DFT (r2SCAN) predicts that AlB2-type BaGa₂(0001) in P6/mmm, #191 (outermost layer 2 Ga, subsurface Ba) has a work function of 4.74 eV. r2SCAN with HSE06 band edges gives a magnesium-for-lanthanum substitution (MgLa) in t-LaNbO₄ a transition level above valence band (+2/+1) of 1.05 eV, a transition level below conduction band (+2/+1) of 4.72 eV, a transition level above valence band (+1/-1) of 1.17 eV and a transition level below conduction band (+1/-1) of 4.61 eV.